Computed values

[HSE06 ΔSCF on r2SCAN+rVV10 geometries] clean AlN(10-10) surface, surface Al atom (bonded to 3 N, and to N of the adsorbate; level with the adsorbate-free surface's top heavy atom; Al-N 1.80 to 1.89 Å, Al-adsorbate N 2.00 Å; one of 3 alike) beside reacted Ta(NMe2)5 (split into C8H24N4Ta (on Al and N) and C2H6N (on Al)), adsorbed at an areal density of 0.59/nm² (remark: its lab check passed, but had no case like this; its calibration, in a metal, may not carry over; other products may be lower): core-level Al 2p3/2 binding energy (from the vacuum level of the adsorbate-free surface, calibrated to one measured line) = 77.59 eV